ScBN2 [R3]
functional: PBE+D3(BJ)
volume: 11.7 Å³ per atom

La4Pd3O10 [I4/mmm]
functional: SevenNet-l3i5 (machine-learned potential)
volume: 14.0 Å³ per atom

CsCl-type ZrCu
functional: LAK
volume: 18.2 Å³ per atom

Nb3WO8 [P2/m], +2% biaxial strain parallel to (001)
functional: DFT (PBE)
volume: 12.0 Å³ per atom

Nb4Co7Cu [P2/m], +0.5% uniaxial strain along [001]
functional: SevenNet-0 (machine-learned potential)
volume: 12.9 Å³ per atom

AuInSn [P3m1]
functional: DFT (r2SCAN)
volume: 24.1 Å³ per atom

SrCuGaP2 [I-4m2]
functional: WC
volume: 18.8 Å³ per atom

MnBi2Se4 [C2/m], -0.5% biaxial strain parallel to (001)
functional: DFT (PBEsol)
volume: 25.3 Å³ per atom